DFT results

## a free-standing (101) film of 6 cation layers cut from anatase (I41/amd) TiO2, 2×1 cell, bare, doped with 1 La for Ti and 1 F for O per 39 Å² cell, dopants in the middle layers
one-shot HSE06 on r2SCAN+rVV10 orbitals and geometries results
remark: not checked against measurements
solution energy (taking up hexagonal La2O3 and HF and giving off rutile TiO2 and H2O): 0.915 eV per La

## t-Hf0.5Zr0.5O2 (101) slab in vacuum (P42/nmc, 6 cation layers), indexed on a 3.6 × 3.6 × 5.2 Å cell, Hf and Zr in alternate planes, 1×2 cell, bare, doped with 2 La for Hf and 1 O vacancy per 90 Å² cell, dopants in the second cation layer at the face with the lower vacuum level before doping
PBEsol on r2SCAN+rVV10 geometries results
remark: not checked against measurements
E_sol (from h-La2O3, releasing m-HfO2): -0.525 eV per La
doping-induced change in the vacuum-level step (face with the higher undoped vacuum level minus face with the lower): 0.77 eV

## a free-standing (-111) film of 6 cation layers cut from monoclinic (P21/c) HfO2, 2×1 cell, bare, doped with 2 La for Hf and 1 O vacancy per 87 Å² cell, dopants in the outermost cation layer
one-shot HSE06 on r2SCAN+rVV10 orbitals and geometries results
remark: not checked against measurements
E_sol (from h-La2O3, releasing m-HfO2): -0.736 eV per La

## vacuum-separated ZrO2 (100) slab containing 6 cation planes and constructed from the non-centrosymmetric orthorhombic structure (space group Pca2_1), c-polar, 1×2 surface cell (51 Å²), clean faces, 1 La_Zr + 1 F_O, both at the second cation layer
one-shot HSE06 on r2SCAN+rVV10 orbitals and geometries results
remark: not checked against measurements
E_sol(La), hexagonal La2O3 and HF consumed, monoclinic ZrO2 and H2O released: -0.813 eV per La